Calculated properties

We ran ωB97M-V//ωB97X-D3(BJ) on the gas-phase TaCl5 + CH3 abstraction product complex before separation into TaCl4 and CH3Cl (doublet) (remark: not checked against measurements; strong spin-orbit coupling is left out) and found that its enthalpy at 298 K relative to the separated reactants is -48.8 kJ/mol.

When the product complex of the gas-phase ligand exchange SnCl2 + Al(CH3)3 → Sn(CH3)Cl + Al(CH3)2Cl (singlet) is calculated with PBE0-D3(BJ)//ωB97X-D3(BJ) (remark: not checked against measurements), the enthalpy at 298 K relative to the separated reactants is -141.3 kJ/mol.

We ran PW6B95-D3(BJ)//ωB97X-D3(BJ) on the reactant complex of the gas-phase insertion SiH2I2 + SiH2 → SiH2ISiH2I (singlet) (remark: not checked against measurements) and found that its enthalpy at 298 K relative to the separated reactants is -92.6 kJ/mol.

We ran ωB97M-V//ωB97X-D3(BJ) on the entrance-channel complex for gas-phase formation of Al(SiCl2CH3)(CH3)Cl from Al(CH3)2Cl and SiCl2 by insertion (singlet) (remark: not checked against measurements) and found that its enthalpy at 298 K relative to the separated reactants is -81.7 kJ/mol.

When the reactant complex of the gas-phase reaction MoO2Br2 + Si(NH2)(OSiH3)3 → MoO2(NHSi(OSiH3)3)Br + HBr (singlet; second reactant: a molecular model of an amino group on oxide; surface modeled: silicon oxynitride) is calculated with ωB97M-V//ωB97X-D3(BJ) (remark: not checked against measurements), the enthalpy at 298 K relative to the separated reactants is -84.6 kJ/mol.

We ran PW6B95-D3(BJ)//ωB97X-D3(BJ) (ωB97X-V for some structures) on the product complex of the gas-phase ligand exchange Mo(N(CH3)2)4 + BH3 → MoH(N(CH3)2)3 + BH2N(CH3)2 (singlet) (remark: not checked against measurements) and found that its enthalpy at 298 K relative to the separated reactants is -154.2 kJ/mol.

When the reactant complex for gas-phase oxidative addition of CH3CH2I to Ru(CO)4 to give Ru(C2H5)I(CO)4 (singlet) is calculated with ωB97M-V//ωB97X-D3(BJ) (remark: not checked against measurements), the enthalpy at 298 K relative to the separated reactants is -74.2 kJ/mol.

We ran r2SCAN-D4//ωB97X-D3(BJ) on the reactant-side complex (gas-phase ligand exchange, RhCl(CO)2 + Al(CH3)3 → Rh(CH3)(CO)2 + Al(CH3)2Cl) (singlet) (remark: not checked against measurements) and found that its enthalpy at 298 K relative to the separated reactants is -138.2 kJ/mol.